Co4CuTi3 (R-3m) by r²SCAN => single-crystal elastic constant C11 285 GPa, single-crystal elastic constant C12 114 GPa, single-crystal elastic constant C13 105 GPa, single-crystal elastic constant C33 283 GPa, single-crystal elastic constant C44 74.0 GPa, single-crystal elastic constant C14 -16.8 GPa
GeMn3Nb2 (R-3m) by r²SCAN => relative change in magnetic moment per unit volumetric strain, (dM/M)/(dV/V) 1.77, bulk modulus B 126 GPa